Computed values

1. Ta2RuNiSi2 (space group R3m), (11-20) surface, 8.1 Å film: r2SCAN (remark: doubtful: the gap is so narrow that the bands may be crossed or inverted) computed band gap 0.05 eV
2. BaZn3Ga (space group I4mm), (100) surface, 6.7 Å film: r2SCAN mean distance to the nearest neighbour 2.718 Å, distance between the film's outermost nuclei 4.864 Å, shortest distance between two atoms 2.485 Å
3. HfGeSiN4 (space group Cm), Va(Si)^× center (4-fold site), 28-atom supercell: r2SCAN net spin moment of the cell 3.942 μB, largest spin moment on one atom 0.633 μB
4. ordered In0.8Ga0.2As (space group Cm), Va(As)^× center (site 5 of 5), 30 atoms per supercell, pure elements as reference: r2SCAN formation energy 2.66 eV
5. Mg2YAg (space group Cmcm), Y(Mg)^× center, 32-atom supercell: MVS density of states within about 0.4 eV of the Fermi level 0.583 states/eV per atom
6. K2ThAu2Te4 (space group C2/m), Se substituting for Te (next to 2 Au), 1 in 16: r2SCAN lattice constant a 17.45 Å, lattice constant b 4.571 Å, lattice constant c 8.458 Å, mean distance from the doped site to its 2 nearest neighbours 2.617 Å, change in volume per atom -0.457 %
7. SrCaMgAsSb (space group Cmc2_1), (100) slab, 9.0 Å thin film: HISS computed smallest direct gap 1.322 eV
8. Nb2TiSe6 (space group C2/m), freestanding sheet, 1-layer: r²SCAN+rVV10 cleavage energy 0.39 J/m2
9. Ta3InB2 (space group P6_3/mmc), Va(Ta)^× center (6-fold site), 36-atom supercell: AM05 density of states within about 0.4 eV of the Fermi level 0.376 states/eV per atom
10. LaIrRhSb2 (space group P4/nmm), (100) slab, 9.1 Å thin film: vdW-DF-cx computed band gap 0.00 eV
11. Co5NiAg2 (space group Cm), Pt(Ag) center (next to 2 Ag and 11 Co), 1 out of 6: PBEsol lattice constant a 9.046 Å, lattice constant b 2.588 Å, lattice constant c 8.737 Å, mean distance from the doped site to its 13 nearest neighbours 2.643 Å, change in volume per atom -0.513 %
12. MAX-phase V2GaC, Mg(V) center, 1 out of 16: BEEF-vdW density of states within about 0.4 eV of the Fermi level 0.569 states/eV per atom